Simulation summary

At the r2SCAN level, Na6OsO6 (space group R-3) shows an electrons per atom (filled shells, Os 5d) of 5.1, a band centre from the valence band top (filled shells, Os 5d) of -5.08 eV, an electrons per atom (filled shells, O 2p) of 5.1 and a band centre from the valence band top (filled shells, O 2p) of -3.06 eV.

According to r2SCAN, ordered Sr₀.₅Ca₀.₅Zr₄P₆O₂₄ (space group P1̄, #2) has an electrons per atom (filled shells, Zr 4d) of 1.7, a band centre from the valence band top (filled shells, Zr 4d) of -3.78 eV, an electrons per atom (filled shells, P 3p) of 1.0, a band centre from the valence band top (filled shells, P 3p) of -4.91 eV, an electrons per atom (filled shells, O 2p) of 5.0 and a band centre from the valence band top (filled shells, O 2p) of -2.59 eV.

At the r2SCAN level, CoPd2Se4 (space group C2/m) shows a plasma frequency of 3.46 eV, a rms Fermi velocity of 4.54 ×10⁵ m/s, a resistivity times mean free path of 20.1 ×10⁻¹⁶ Ω m², a lowest plasma frequency of 3.35 eV, a highest plasma frequency of 3.54 eV and a resistivity times mean free path along best axis of 19.0 ×10⁻¹⁶ Ω m².

At the r2SCAN+rVV10 level, C15H12N4O2 (space group P-1) shows a volume of 9.7 Å³/atom.

At the r2SCAN+rVV10 level, MgSb₂Se₄ (space group Cmc2₁, #36) shows a nearest neighbours (Sb–Se) of 2.61 Å and a nearest neighbours (Mg–Se) of 2.69 Å.

According to r2SCAN+rVV10, C₄₄H₂₆ (space group P1̄, #2) has a bulk modulus of 14 GPa.

At the r2SCAN level, TaMo₂ (space group I4/mmm, #139) shows a volume of 16.3 Å³/atom.

At the HSE06 level, C₂H₁₂FN₆O₃P (space group Cm, #8) shows a computed band gap of 6.50 eV.

At the r2SCAN level, ErAl (space group Pbcm, #57) shows a bulk modulus of 71 GPa.

According to r2SCAN, NbFeB₄ (space group P6/mmm, #191) has an absorption of a small sphere in water (400 to 700 nm) of 12 μm²/μm³ and an absorption of a small sphere in water (700 to 1350 nm) of 3.7 μm²/μm³.

At the r2SCAN+rVV10 level, C₁₀H₁₂CdN₁₀O₄S₂ (space group P2₁/c, #14) shows an electron mass within layers of 34 m_e, an electron density of states mass of 14 m_e, an effective density of conduction states at 300 K of 1.3e+21 per cm³, a distance to the next conduction band of 0.00 eV, a hole mass of 12 m_e and a hole mass within layers of 8.1 m_e.

At the r2SCAN level, YbIr₃B₂ (space group P6/mmm, #191) shows a nearest neighbours (Ir–B) of 2.18 Å and a nearest neighbours (Yb–Yb) of 2.93 Å.

According to r2SCAN, Ca₂MnIr₃Ga₄ (space group P4̄m2, #115) (remark: metallic, and in good metals electrons carry most of the heat) has a bulk over shear modulus of 3.61, a longitudinal sound speed of 4.12 km/s, a transverse sound speed of 1.85 km/s, a mean sound speed of 2.09 km/s, a Debye temperature of 236 K and a minimum lattice thermal conductivity of 0.63 W/(m K).

According to r2SCAN+U+rVV10, Cs₂VCl₅F (space group I4mm, #107) has a formation energy of -2.06 eV/atom.

At the r2SCAN+rVV10 level, CsCeNiS₃ (space group Cmcm, #63) shows an electron mass (along c) of 6.1 m_e and an electron mass (along a) of 9.3 m_e.

According to r2SCAN, ordered Zr₀.₅Ti₀.₅Sb₀.₅As₀.₅ (space group P6₃mc, #186) has a field gradient Vzz (Zr) of -1.73 ×10²¹ V/m², a field gradient's asymmetry (Zr) of 0.00, a quadrupole coupling size (Zr) of 7.36 MHz, a highest NQR line (Zr) of 2.21 MHz, a field gradient Vzz (Ti) of -1.47 ×10²¹ V/m² and a field gradient's asymmetry (Ti) of 0.00.